Calculated properties

Compound & Symmetry & Case & Functional & Remark & Result \\
\hline
F-terminated bixbyite Y2O3(111) (3.1 F nm⁻²) & - & reaction Y* + 3 F* + 3 Si(CH3)3(OCH3)(g) → Y vacancy + Y(OCH3)3(g) + 3 SiF(CH3)3(g) at a top Y atom (originally bonded to 3 O and 3 F), surface area of 1.94 nm² per cell & ωB97M-V//r2SCAN+rVV10 & r2SCAN+rVV10 missed its lab check on which materials etch & overall reaction energy per atom removed 9.19 eV \\
solution-phase reaction SiF2(CH3)(OSiH3) + HF → SiF3(CH3) + SiH3(OH) (solvent: water) & - & undissociated solutes at 1 mol L⁻¹ in pure water, no explicit solvent molecules & PBE0-D3(BJ)/SMD//B3LYP-D4 & checked against only a few measurements; the continuum hydrates HF too weakly & Gibbs energy of reaction at 25 °C -21.0 kJ/mol \\
RuO4 adsorbed on bare Pt(111) & - & coverage 0.94 per nm², intact & r2SCAN+rVV10 & this method missed its lab check & adsorption energy (negative if bound) -2.34 eV \\
extra carbon atom in an interstitial position near the Al2O3/SiC(0001) boundary (4H polytype) & - & 3.1 Å into the amorphous Al2O3 from interface 1, the Si face, (0001), of 4H-SiC against Al2O3, bonded to 1 Al + 2 O at charge +2, bonded to 4 Al at charge -4 & DFT-HSE06 & one site in one model; a metastable level; includes a wider rearrangement of the stack; the defect moves or rebonds away from this site; its depth differs with its charge; this method missed its lab check & transition level above valence band of 4H-SiC (-2/-3) 1.31 eV; transition level below conduction band of 4H-SiC (-2/-3) 1.83 eV; transition level above valence band of amorphous Al2O3 (-2/-3) 3.20 eV; transition level below conduction band of amorphous Al2O3 (-2/-3) 2.23 eV \\
gaseous CoI(CO)3 & - & name: tricarbonyliodocobalt & binary-encounter-Bethe (BEB) theory on Hartree-Fock orbitals with an ωB97M-V threshold & not checked against measurements; its ionization threshold is unsure; a ground state's spin is unsure & electron-impact ionization rate coefficient (Maxwellian electrons, kT = 2 eV) 1.2e-15 m³/s; electron-impact ionization rate coefficient (Maxwellian electrons, kT = 3 eV) 6.7e-15 m³/s; electron-impact ionization rate coefficient (Maxwellian electrons, kT = 5 eV) 3.1e-14 m³/s; electron-impact ionization rate coefficient (Maxwellian electrons, kT = 10 eV) 1.3e-13 m³/s \\
180° ferroelectric domain wall parallel to (010) in the polar orthorhombic (Pca2_1) phase of Hf0.5Zr0.5O2 & - & with the tetragonal pattern kept and the polar layers shifted by half a cell, cations ordered in planes that alternate along a & DFT-r2SCAN & not checked against measurements & wall energy 317.8 mJ/m²; barrier for the whole wall to move one step (with oxygen staying in its cation tetrahedron) 69.7 mJ/m²; change in polarization across the wall (with oxygen staying in its cation tetrahedron) 103.9 μC/cm² \\
individual Ti atom on a free-standing 1H-MoSe2 membrane with a hole of one Mo atom and the six Se atoms bonded to it & - & - & r2SCAN+rVV10 & not checked against measurements; may not be converged; the empty opening is metastable; leaving the opening costs more & barrier to pass through the sheet from its deepest site 0.78 eV \\
m-O2Zr & - & F_O-F_i pair, charge -1, spin 1/2, on the O site with 3 Zr at a mean 2.09 Å, about C1 symmetry, nucleus: O with 4 Zr at 2.17 to 2.30 Å, 2.19 Å from the atom with the most spin & DD-PBE0 on HSE06 geometries & - & isotropic ¹⁷O hyperfine coupling a 2.14 MHz; axial ¹⁷O hyperfine coupling b (A∥ = a + 2b) -4.08 MHz; quadrupole coupling eQVzz/h of ¹⁷O -0.26 MHz; net spin on the atom (in its Voronoi cell) 0.049 electrons \\
isolated Mg adatom at the A-type step (square microfacet) of Re(0001) & - & - & r2SCAN+rVV10 & this method missed its lab check on metal adatoms & adsorption energy at the step's foot, from the free atom (negative if bound) -3.012 eV \\
fully OH-covered Si-face 4H-SiC(0001) surface (one OH on each surface Si) & - & band of the Si-O stretch of OH bonded to Si (mixed with the bend of OH bonded to Si; motion of the slab's own bonds; 9 modes per cell) at the reacting site after the step O-H* + HfCl4 → O-HfCl3* + HCl, in-plane cell area of 1.0 nm² & rev-vdW-DF2 & an idealized termination; the product may have lower forms & harmonic wavenumber (intensity-weighted mean) 858 cm-1 \\
the gas-phase dissociative ionization e⁻ + BMe2(NiPr2) → BMe(NiPr2) + CH3⁺ + 2 e⁻ & - & - & B2GP-PLYP-D3(BJ)//ωB97X-D3(BJ) & not checked against measurements & thermochemical threshold energy at 0 K 13.90 eV \\
P-site-doped GaP (F-43m) with 7.7×10²⁰ Se atoms per cm³ (3.12% of that sublattice) & - & non-SOC calculation, ordered array of neutral impurities, host at its undoped r2SCAN lattice constants & DFT-r2SCAN & not checked against measurements & band velocity relative to the undoped band's (corrected for the array's band folding, at the Fermi surface) 1.01; spectral weight kept by the unfolded band (at the Fermi surface) 84 %; share of the band on Se (at the Fermi surface) 3.0 %; share of the band on the replaced atom before doping (at the Fermi surface) 1.2 % \\
reaction SiH3CH3* → CH3* + SiH3* on Si-terminated PtSi(011) (axes b < a < c) precovered with 17.7 Pt per nm² & - & in-plane cell area 1.58 nm² & RPBE//rev-vdW-DF2 & only an estimate, as no saddle converged; it binds differently on the clean surface & energy of the transition state less that on the clean surface, both relative to the gas -0.56 eV \\
o-HfO2 & Pca21, #29 & C_O-Zr_Hf pair, charge +1, spin 1/2, on the O site with 4 Hf at a mean 2.18 Å, about C1 symmetry, nucleus: O with 3 Hf at 2.04 to 2.15 Å, 2.72 Å from the atom with the most spin & DD-PBE0 on HSE06 geometries & the electron may be partly the host's own & isotropic ¹⁷O hyperfine coupling a -9.98 MHz; axial ¹⁷O hyperfine coupling b (A∥ = a + 2b) -5.50 MHz; quadrupole coupling eQVzz/h of ¹⁷O 1.62 MHz; net spin on the atom (in its Voronoi cell) 0.036 electrons \\
bare RuAl(110) & - & C atom (in C12H13Ru; bonded to H and 2 C, and to 2 Ru of the surface) of reacted (benzene)(1,3-cyclohexadiene)ruthenium (split into C12H13Ru (on Al and Ru) and H (on Ru)), coverage 1.00 per nm² & PBEsol ΔSCF on r2SCAN+rVV10 geometries & not checked against measurements; other products may be lower & core-level C 1s binding-energy shift (relative to C bonded to H, 2 C and Ru in gaseous Ru(C6H6)(chd), a mean over 6 such atoms, after adding the adsorbate-free surface's work function) -0.76 eV \\
a-InGaZnO (In:Ga:Zn = 1:2:1) & - & mean spectrum of 8 random O atoms, defect-free, melt-quenched sample 8, broadened by 1 eV, energy scale aligned to the experimental peak of ZnO & r2SCAN with half a core hole & such values missed their lab check; a learned potential made the glass & onset of the O K-edge absorption (where the cross-section reaches 0.25 Mb) 532.21 eV; centroid of the O K-edge absorption (over 528 to 548 eV) 538.97 eV; peak energy of the O K-edge absorption (the only peak) 535.1 eV \\
interstitial-type H defect near the interface of an orthorhombic Hf0.5Zr0.5O2(100) layer on non-crystalline Al2O3 & - & 6.4 Å from interface 1 on the orthorhombic Hf0.5Zr0.5O2 side, q = +1: bonded to 1 O, q = -1: bonded to 1 Hf and 2 Zr & DFT-HSE06 & one site in one model; this method missed its lab check & transition level above valence band of orthorhombic Hf0.5Zr0.5O2 (+1/-1) 3.88 eV; transition level below conduction band of orthorhombic Hf0.5Zr0.5O2 (+1/-1) 1.68 eV; transition level above valence band of amorphous Al2O3 (+1/-1) 3.68 eV; transition level below conduction band of amorphous Al2O3 (+1/-1) 1.76 eV \\
GaN & - & Fe_Ga-H_i pair, charge-state-specific ground-state geometry & DFT-HSE06 & not checked against measurements & lowest principal value of the elastic dipole (positive if it expands the crystal) (charge +1, Fermi level at the valence band top) 7.4 eV; middle principal value of the elastic dipole (positive if it expands the crystal) (charge +1, Fermi level at the valence band top) 9.8 eV; highest principal value of the elastic dipole (positive if it expands the crystal) (charge +1, Fermi level at the valence band top) 9.8 eV \\
Al(CH3)Br adsorbed on Al-terminated D023-ZrAl3(110) & - & - & optB88-vdW//rev-vdW-DF2 & the same calculation in rev-vdW-DF2 missed its lab check & formation energy (against Al(s), HBr(g), CH4(g) and H2(g)) -1.83 eV \\
amorphous indium-zinc oxide (5:1 In:Zn) & - & Zn atom (bonded to 4 O; 3.17 Å from the defect) at interstitial H (charge +1; as a hydroxyl; nearest metals Zn at 2.5 Å, In at 2.6 Å, In at 2.6 Å, In at 3.0 Å and Zn at 3.2 Å) & HSE06 on r2SCAN geometries & such values missed their lab check; a learned potential made the glass & quadrupole coupling C_Q of ⁶⁷Zn -22.6 MHz \\
water attack on cluster-modeled MoO3 (MoO2(OH)-OMoO2OH) with Mo-O bond rupture in aqueous solution & - & microsolvated by 2 additional waters, hydrolysis in pure water & r2SCAN-D4/SMD//B3LYP-D4 & this method missed its lab check; the metal has fewer neighbors than in many solids, so may react far more easily than its film; the metal may hold too few waters; ωB97M-V's barriers on metals are below measured ones; forms with a further bridge, which can be much lower, were left out & Gibbs energy barrier at 25 °C (largest rise from the reactants or any minimum reached first) 33.9 kJ/mol; log10 of the Eyring rate per bond in s⁻¹ (25 °C, in pure water) 6.8 \\
Nd-doped monoclinic ZrO2 (P21/c) with Nd on 6.25% of cation sites and charge-compensating vacancies on 1.56% of O sites & - & 0% biaxial strain relative to the polar phase's (001) plane, lowest-energy orientation for this phase, one Zr30Nd2O63 SQS cell & r2SCAN+rVV10 & not checked against measurements & shortest edge of the pseudocubic cell 5.083 Å; middle edge of the pseudocubic cell 5.293 Å; longest edge of the pseudocubic cell 5.295 Å \\
SiH3N(CH3)2 adsorbed on the Ni/Si-terminated (111) surface of NiSi precovered with 1.9 Me-amd per nm² & - & 1.54 nm² cell, Me-amd: N,N'-dimethylacetamidinate & RPBE//rev-vdW-DF2 & the same calculation in rev-vdW-DF2 missed its lab check on clean surfaces; the layer rearranges into a higher form than its reference, and a lower one may exist; an adsorbed state may be short-lived; it may split as it lands; the search may have missed a lower arrangement of the layer; the clean surface's cell may differ in width; it binds differently on the clean surface & change in adsorption energy from the clean surface (positive if weaker) 0.52 eV \\
Al2MgO4 spinel & Fd-3m, #227 & Sn_Mg center & DFT-HSE06 & - & zero phonon line (hole capture at charge +1) 4.10 eV; relaxation energy (hole capture at charge +1) 1.31 eV; mean phonon energy (hole capture at charge +1) 88 meV; lower bound on the Huang Rhys factor (hole capture at charge +1) 14.9; classical barrier to nonradiative capture (hole capture at charge +1) 1.50 eV; emission peak if radiative (hole capture at charge +1) 2.79 eV \\
single-layer WS2 & - & one impact of a neutral 15 eV Ar atom, normal incidence, aimed at a point 0.1 Å from the middle of the widest gap between the top atoms, trajectory passing 1.73 Å and 1.87 Å from two topmost S atoms, slab at 0 K & r2SCAN molecular dynamics & one trajectory, not a mean & greatest depth of the Ar (below the host's highest atom, negative above it) -0.43 Å; closest approach of the projectile to any S atom 2.12 Å; closest approach of the projectile to any W atom 2.72 Å; greatest recoil energy of any of the slab's S atoms 0.93 eV; greatest recoil energy of any of the slab's W atoms 1.13 eV \\
gas-phase silylation TaCp(CO)4 + SiH4 → Ta(SiH3)(CO)4 + CpH & - & - & PBE0-D3(BJ) on a saddle from the learned potential OrbMol-v2 & not checked against measurements; DFT didn't confirm this saddle & transition-state electronic energy relative to the separated reactants (singlet path) 333.2 kJ/mol \\
interstitial O near the SiO2/4H-SiC interfaces on both polar faces (model 3) & - & 0.3 Å into the 4H-SiC from interface 1, the Si face, (0001), of 4H-SiC against SiO2, bonded to 2 Si at charge 0, bonded to 2 Si at charge -2 & DFT-HSE06 & one site in one model; its depth differs with its charge & net spin moment (charge state -1) 1 μB; length of the O atom's shortest bond, to Si (charge state -1) 1.571 Å; intrinsic atomic orbital (IAO) charge of the O atom (charge state -1) -0.91 e; largest Hirshfeld spin of one atom, on O (charge state -1) 0.85 μB \\
ordered Hf0.5Zr0.5O2 & Pc, #7 & Ga_Hf-H_i pair, alloy with ordered site occupancies, energetically preferred defect structure taken separately for each charge & DD-r2SCAN & not checked against measurements & lowest principal value of the elastic dipole (positive if it expands the crystal) (charge -2, Fermi level at the valence band top) -0.1 eV; middle principal value of the elastic dipole (positive if it expands the crystal) (charge -2, Fermi level at the valence band top) 5.0 eV; highest principal value of the elastic dipole (positive if it expands the crystal) (charge -2, Fermi level at the valence band top) 9.1 eV \\
A-type La2O3 & - & F_O-Ge_La pair, charge 0, on the O site with 4 La at 2.37 to 2.45 Å, atom: O with 1 Ge at 2.06 Å and 5 La at 2.63 to 2.90 Å, 2.1 Å from the defect & PBEsol ΔSCF on r2SCAN geometries & such values missed their lab check & core-level O 1s binding-energy shift (relative to the same site in the perfect crystal) 0.57 eV; core-level O 1s binding-energy shift (relative to the mean over O's sites in the perfect crystal) 0.31 eV \\
CH2C(CH2)N(a) → CH2CN(a) + CH2(a), HfN(100), Hf/N termination & - & - & harmonic transition-state theory on rev-vdW-DF2 & this method missed its lab check on barriers & log10 of the forward rate constant in s⁻¹ (200 °C) -1.0; log10 of the forward rate constant in s⁻¹ (300 °C) 1.6; log10 of the forward rate constant in s⁻¹ (400 °C) 3.4; log10 of the backward rate constant in s⁻¹ (300 °C, per site at unit coverages) 5.2 \\
AsGa & - & N_As-Te_As pair, charge +1, Cs symmetry, local vibrational mode: the 3rd highest of 3 & RPBE at r2SCAN's lattice & - & harmonic wavenumber (64-site cell, one k-point) 428 cm-1 \\
cubic BN & - & nitrogen vacancies, charge state +3 & HSE06 (partly with r2SCAN force constants) + T-matrix & not checked against measurements; the defect's scattering is probably a little low; a charged defect's resonance can depend on the cell's size; a lower structure may have been missed; this charge state may not be the stable one & lowest resonant phonon-scattering frequency (sharp or broad, from the scattering phase shifts) 13 THz \\